First-principles data

PET-OMat-S (machine-learned potential) run on Sc5Pt4Si (P4/mmm) finished: C44 = 47.03 GPa, isotropic Poisson ratio (VRH) = 0.367, polycrystalline longitudinal sound velocity = 4.257 km s⁻¹, polycrystalline shear wave velocity = 1.952 km s⁻¹, Debye temperature from elastic constants = 249.4 K